Simulation summary

Task: estimate the PBE result for Al on the Si site (Al_Si) in Co1 Nb4 Si1 in P4/mcc, No. 124 (substituted fraction x = 1/4).
Answer: electronic DOS in a window of about ±0.4 eV centered on the Fermi energy 0.907 states/eV per atom